DFT results

## O vacancy near the amorphous Al2O3/amorphous In3GaZn2O8 interface, 0.4 Å from interface 1 on the amorphous In3GaZn2O8 side
HISS results
remark: one site in one model; one charge is only metastable; a lower structure may be missing; the same calculation in HSE06 missed its lab check
thermodynamic charge-state transition energy (+2/+1) measured from the valence band top of amorphous In3GaZn2O8: 4.64 eV